r2SCAN+U gives double perovskite Ba2MnMoO6 (space group Fm-3m) an energy above the convex hull of 0.0 meV/atom and a density ρ of 6.28 g/cm³.